First-principles data

* Ti8Fe2ZnCd (space group I4/mmm), +0.75% uniaxial strain along [001]: PET-OMat-S (machine-learned potential) volume per atom 15.9 Å³ per atom
* Bi₂CdSrCs₂ (space group P4̄m2): SevenNet-l3i5 (machine-learned potential) lowest Γ-point phonon frequency excluding acoustic modes (imaginary reported as negative) 29.13 cm-1
* AgScSrS₃ (space group Cmcm): PBEsol (remark: without LO-TO splitting) highest phonon wavenumber at q = 0 (without LO–TO splitting) 315 cm-1
* stannite Cu2ZnGeSe4 (space group I-42m), -3.6% uniaxial strain along [100]: PBEsol (remark: without LO-TO splitting) highest phonon wavenumber at q = 0 (without LO–TO splitting) 264 cm-1
* SnLi₂MgS₄ (space group I4̄2m): PBEsol C44 20.95 GPa, maximum phonon frequency at Γ (simulation cell) 378.2 cm-1, Poisson's ratio (Hill) 0.327, v_L (polycrystal) 4.756 km/s, isotropic aggregate V_S 2.413 km/s, Debye temperature (elastic) 288.5 K
* NbN (space group Cm), lattice parameters set to WN values: r2SCAN λ_ep 0.339, electron mean free path at 300 K 6.522 nm; vs measured: unstrained NbN (phase not stated): electron–phonon coupling constant 0.95 (femtosecond pump-probe reflectivity)
* SnHfSe (space group P4/nmm): PBEsol theoretical density 9.904 g/cm^3, mean nearest-neighbour (NN) spacing 2.776 Å, cell parameter a 3.912 Å, length of lattice vector c 8.242 Å, average Sn-site bond length (8 nearest neighbors) 2.897 Å
* MoRe₂S₃Se₂Te (space group Cm): rVV10 heat of formation -0.37 eV/atom
* VCdAg₂Te₄ (space group I4̄2m), -0.5% axial strain in the [001] direction: SevenNet-0 (machine-learned potential) (remark: without LO-TO splitting) highest phonon wavenumber at q = 0 (without LO–TO splitting) 202 cm-1
* GaZn₂SrSi (space group I4mm): PBEsol resistivity ρ at 300 K 14.7 μΩ cm
* Na₃HF₂ (space group Immm), -1.6% axial strain in the [001] direction: PBEsol strain energy 0.668 meV atom⁻¹, uniaxial tensile stress (negative in compression) -1.053 GPa
* SnCdS₂ (space group C2/m), +2.4% (001) biaxial strain: LDA calculated band gap E_g 0.00 eV
* Se2Cl (space group C2/m): rVV10 calculated direct band gap 0.736 eV
* ZrV5 (space group P2/m): r2SCAN volume per atom 14.8 Å³ per atom
* HgCd₄S₄Te (space group Imm2), +1% (001) biaxial strain: r2SCAN strain energy 0.721 meV atom⁻¹, ⟨σ_∥⟩ (tension positive) 0.418 GPa
* NiSi₂ (space group Fm3̄m), -1.5% (110) biaxial strain: HSE06 calculated band gap E_g 0.00 eV